K2NaAlF6 (Fm-3m, no. 225); r2SCAN (on a learned potential's structures, which DFT didn't relax again where its forces were small, with any size correction from that potential's own relaxations); migration barrier for F by vacancies in all three directions 1.077 eV